bare Ru(0001), reaction Ru(tmm)(CO)3 → Ru(tmm)(CO)2* + CO* (Ru(tmm)(CO)3 = tricarbonyl(trimethylenemethane)ruthenium) at a full inhibitor layer of butanoic acid (bound by nPrCOOH → C4H7O2* + ½ H2; 6.3 per nm²), 1.57 nm² cell, gas at 10 Pa by transition-state theory on rev-vdW-DF2//r²SCAN+rVV10 (remark: not checked against measurements; a surface atom is drawn up, over an unknown barrier; from a constrained structure, not a true saddle; the final products' energy is unknown; the inhibitors move aside, over an unknown barrier; the top may be a constrained point on the way into the layer; with estimated vibrations) -> log10 of the net rate per site in s⁻¹, ignoring competing reactions (150 °C) -79.2, log10 of the net rate per site in s⁻¹, ignoring competing reactions (250 °C) -64.3, log10 of the net rate per site in s⁻¹, ignoring competing reactions (350 °C) -54.1